Calculated properties

| Compound | Symmetry | System | Theory | Result |
|---|---|---|---|---|
| Ga2InPAs2 | P3m1 | -1.5% biaxial strain in the (0001) plane | PET-OMAD-S (machine-learned potential) | energy relative to the unstrained cell 4.652 meV/atom; mean in-plane stress, positive in tension -2.138 GPa |
| BaCa2CuSi2O8 | No. 164 | - | DFT (PBEsol) | net magnetic moment 0.07 μB/atom |